First-principles data

HSE predicts that Y2Ni2Si2C (C2/m, monoclinic) has a theoretical E_gap of 0.00 eV.